DFT results

crystal	case	theory	mean length of the stretching bonds [Å]	Cartesian force constant between the bond's two atoms (along the bond) [eV/Å²]	share of the named motion in the band [%]
α-cristobalite SiO2(101) with 4.9 single silanols per nm²	band of the antisymmetric Ru-C stretch of CH bonded to two C and Ru (mixed with the skeletal bend at CH bonded to two C and Ru; one mode per cell) at the reacting site before the step O-Ru(C5H5)* + H2O + H2O → O-Ru(OH)* + CpH + H2O (earlier: RuCp2 binds at O-H and loses Cp as CpH), 1.6 nm² cell	r²SCAN+rVV10	2.087	9.7	70